near-interfacial V_O in a stack of nitrided SiO2 on the polar basal planes of 4H-SiC, nitrided SiO2/4H-SiC(0001) interface 1 (Si face), 3.0 Å into the a-SiO2, site coordinated by 2 Si by HISS (remark: one site in one model; a metastable level in HSE06; the same calculation in HSE06 missed its lab check) -> +1/0 trap level above the valence band edge of 4H-SiC 0.85 eV